Computed values

According to rev-vdW-DF2, subsurface interstitial O under the Cu(100) surface (1.7 O atoms/nm², most stable site 2.15 to 4.3 Å deep) (remark: this method missed its lab check on pure metals) has a ΔE_abs of O vs. gas-phase H2O − H2 (negative = exothermic) of 2.30 eV and an energy relative to the adsorbed state O* of 2.04 eV.
According to rev-vdW-DF2, subsurface N interstitial at the Si-terminated (112) surface of tetragonal WSi2 (N coverage of 1.2 atoms/nm², most favorable site at most 2.15 Å beneath the surface) (remark: this method missed its lab check on pure metals) has an absorption energy of N relative to NH3(g) − 3/2 H2(g) (negative = exothermic) of 1.75 eV and an energy relative to the adsorbed state N* of 1.88 eV.